Simulation summary

KNa2PtO2 in Pnnm by r2SCAN → hole eff. mass (c direction) 4.5 mₑ, mh* along a 34 mₑ
K3LaBi2O6 in P-3m1 by r2SCAN → valence-band hole effective mass within the ab plane 3.1 mₑ, hole eff. mass (c direction) 5.2 mₑ